Computed values

We ran HSE06 hybrid DFT on the Al_Hf–La_Hf pair in monoclinic HfO2 (remark: the host may rearrange around Al_Hf–La_Hf(+1); a lower state of Al_Hf–La_Hf(+1) may be missing; the host may rearrange around Al_Hf(+1)) and found that its E_bind for Al_Hf (q = +1) + La_Hf (q = 0) -> (Al_Hf-La_Hf) (q = +1) (energy cost of separating the pair) is 1.90 eV.